| Compound | Case | Theory | Remark | Transition level above valence band of amorphous InGa3Zn2O8 (+1/0) [eV] |
|---|---|---|---|---|
| O vacancy near the amorphous Al$_2$O$_3$/amorphous InGa$_3$Zn$_2$O$_8$ interface | 0.4 Å into the amorphous Al2O3 from interface 2, at a site bonded to 2 Al + 1 Ga + 1 In | TASK | one site in one model; a metastable level in HSE06; a nearby site is lower; a lower state of another sort isn't counted; the same calculation in HSE06 missed its lab check | 2.17 |